DFT results

- Au1 Ni3 Sb8 (#148), neutral Sb-on-Au antisite defect (Sb<sub>Au</sub>), 48-atom supercell, referenced to the pure elements: DFT (PBEsol) energy of formation 0.81 eV
- Ge12 La1 Pt4 (#204), neutral interstitial C (C<sub>i</sub>), 34-atom supercell, referenced to the pure elements: hybrid DFT (HSE06) (remark: doubtful: it includes the strain energy of another functional's geometry) energy of formation 2.36 eV
- N2 Nb1 Ta1 (#189), neutral missing Ta atom (v<sub>Ta</sub>) (site 1 of 2), 36-atom supercell, referenced to the pure elements: hybrid DFT (HSE06) (remark: doubtful: it includes the strain energy of another functional's geometry) energy of formation 4.42 eV
- Au1 Ba2 Si1 (#160), neutral Si-on-Au antisite defect (Si<sub>Au</sub>), 28-atom supercell, referenced to the pure elements: hybrid DFT (HSE06) (remark: doubtful: it includes the strain energy of another functional's geometry) energy of formation 0.63 eV
- AcZn2PN4 (I-42m), neutral He interstitial, 32-atom cell, from the pure elements: PET-OMat-S (machine-learned potential) energy of formation 1.76 eV
- WMo9Ge4Si2 (P1), neutral W-on-Mo antisite (site 2 of 8), 32-atom cell, from the pure elements: hybrid DFT (HSE06) (remark: doubtful: it includes the strain energy of another functional's geometry) energy of formation 0.48 eV
- Ge2 Hf1 Ta2 Zr1 (#107), neutral Zr-on-Ta antisite defect (Zr<sub>Ta</sub>), 30-atom supercell, referenced to the pure elements: DFT (PBEsol) energy of formation 0.07 eV
- Cl6 Nb1 Rb2 (#225), neutral interstitial He (He<sub>i</sub>), 36-atom supercell, referenced to the pure elements: vdW-DF3-opt1 energy of formation 0.40 eV
- Al5 Cu2 (#166), neutral missing Cu atom (v<sub>Cu</sub>), 49-atom host supercell, Al-rich regime: r2SCAN+rVV10 energy of formation 0.71 eV
- Na1 O2 Y1 (#15), neutral interstitial Li (Li<sub>i</sub>), 32-atom supercell, referenced to the pure elements: hybrid DFT (HSE06) (remark: doubtful: it includes the strain energy of another functional's geometry) energy of formation 3.05 eV
- La2Pd3IrSn4 (P-4m2), neutral La vacancy, 30-atom cell, from the pure elements: SevenNet-l3i5 (machine-learned potential) energy of formation 3.25 eV
- GaBP2 (Pmc21), neutral B-on-Ga antisite, 32-atom cell, from the pure elements: DFT (PBEsol) energy of formation 0.39 eV
- Mg5Y6Bi (Immm), neutral Y vacancy (next to 1 Bi, 7 Mg and 6 Y), 24-atom cell, from the pure elements: optB88-vdW (remark: doubtful: it includes the strain energy of another functional's geometry) energy of formation 1.08 eV
- Cr2 Mo1 (#227), neutral missing Mo atom (v<sub>Mo</sub>), 24-atom host supercell, Mo-rich regime: DFT (PBEsol) energy of formation 3.60 eV
- Pb8 S1 Se6 Te1 (#65), neutral Te-on-Pb antisite defect (Te<sub>Pb</sub>) (next to 6 Se), 32-atom supercell, referenced to the pure elements: TPSS (remark: doubtful: it includes the strain energy of another functional's geometry) energy of formation 2.33 eV
- Cd1 Se2 Te3 Zn4 (#8), neutral missing Zn atom (v<sub>Zn</sub>) (site 3 of 4), 30-atom supercell, referenced to the pure elements: hybrid DFT (HSE06) (remark: doubtful: it includes the strain energy of another functional's geometry) energy of formation 3.28 eV
- VMnFeCo (F-43m), neutral Co-on-V antisite, 32-atom cell, from the pure elements: DFT (r2SCAN) (remark: doubtful) energy of formation -0.16 eV
- Ge4 La1 Ni6 (#187), neutral interstitial N (N<sub>i</sub>), 33-atom supercell, referenced to the pure elements: DFT (r2SCAN) energy of formation 1.46 eV
- La3 Mg1 O1 (#221), neutral missing La atom (v<sub>La</sub>), 40-atom supercell, referenced to the pure elements: PET-OMAD-S (machine-learned potential) energy of formation 1.27 eV
- Al5 Rh1 Ti1 (#123), neutral missing Al atom (v<sub>Al</sub>) (12-fold site), 28-atom supercell, referenced to the pure elements: mBEEF (remark: doubtful: it includes the strain energy of another functional's geometry) energy of formation 1.73 eV
- Nb1 S4 W1 (#1), neutral interstitial H (H<sub>i</sub>), 36-atom supercell, referenced to the pure elements: PET-OMat-S (machine-learned potential) (remark: doubtful: it includes the strain energy of another functional's geometry) energy of formation 0.05 eV
- Pd1 Pt5 (#123), neutral interstitial B (B<sub>i</sub>), 24-atom host supercell, Pt-rich regime: PET-MAD-S 1.6 (machine-learned potential) energy of formation -0.83 eV
- Ca1 Mg2 Zn9 (#12), neutral missing Mg atom (v<sub>Mg</sub>), 36-atom supercell, referenced to the pure elements: hybrid DFT (HSE06) (remark: doubtful: it includes the strain energy of another functional's geometry) energy of formation 1.32 eV
- GdV4Mn3O12 (Im-3), neutral Gd-on-Mn antisite, 40-atom cell, from the pure elements: DFT (r2SCAN) (remark: doubtful: it includes the strain energy of another functional's geometry) energy of formation -2.62 eV
- CdHg3SeTe3 (Amm2), neutral Se interstitial, 32-atom cell, from the pure elements: r2SCAN+rVV10 energy of formation 0.92 eV
- IrCoNi4Al6 (I4mm), neutral Ni-on-Al antisite (next to 6 Al, 2 Co, 2 Ir and 4 Ni), 24-atom cell, from the pure elements: vdW-DF-cx (remark: doubtful: it includes the strain energy of another functional's geometry) energy of formation 1.32 eV
- uraninite (UO<sub>2</sub>), neutral O interstitial (O<sub>i</sub>), 24-atom host supercell, O-rich regime: SevenNet-0 (machine-learned potential) energy of formation -1.21 eV
- Au1 O1 Sc1 Se1 (#4), neutral missing Sc atom (v<sub>Sc</sub>) (site 2 of 2), 32-atom supercell, referenced to the pure elements: hybrid DFT (HSE06) (remark: doubtful: it includes the strain energy of another functional's geometry) energy of formation 7.40 eV
- Hf5NbN6 (R32), neutral Nb-on-Hf antisite (site 2 of 2), 48-atom cell, from the pure elements: MACE-MPA-0 (machine-learned potential) energy of formation 1.31 eV
- Ta1 W1 (#2), neutral interstitial N (N<sub>i</sub>), 32-atom host supercell, W-rich regime: SG4 (remark: doubtful: it includes the strain energy of another functional's geometry) energy of formation -2.00 eV
- Pd4 Sn1 (#43), neutral missing Pd atom (v<sub>Pd</sub>) (13-fold site), 30-atom host supercell, Pd-rich regime: hybrid DFT (HSE06) (remark: doubtful: it includes the strain energy of another functional's geometry) energy of formation 1.20 eV
- Rh8 Sb2 Zr1 (#71), neutral missing Sb atom (v<sub>Sb</sub>), 33-atom supercell, referenced to the pure elements: DFT (r2SCAN) energy of formation 4.08 eV